Simulation summary

r2SCAN gives Mg5Al2Zn (Amm2) a formation energy of 0.02 eV atom⁻¹.
r2SCAN gives As substituting for O (next to 1 Ti) in Ba2SnTiO6 (Amm2) (1 in 18) a total magnetization of the cell of 1 Bohr magnetons and a largest single-site spin moment (m_max) of 0.341 Bohr magnetons.
PBEsol0 gives a Bi-for-S substitution (Bi_S) in antifluorite K2S (substitution level 1/8) (remark: doubtful) a calculated largest E_g near the Fermi energy of 1.285 eV.
PBEsol predicts that Ba2SrSi6 (C2/m) has an average volume per atom of 23.9 A^3/atom.
PBEsol gives a neutral Ti-on-Ga antisite in Ti2GaC MAX phase (P63/mmc) (32-atom cell) a DOS near E_F (about ±0.4 eV) of 0.501 states/eV per atom.
LAK predicts that ordered AlP0.8As0.2(11-20) (R3m) (t_film = 7.9 Å) has an electron affinity of 4.11 eV.
SCAN predicts that ScInO3(11-20) (R3c) (t_film = 8.0 Å) has an ionization energy of 6.68 eV.
PBE gives VSiGe (F222) a calculated bandgap of 0.00 eV.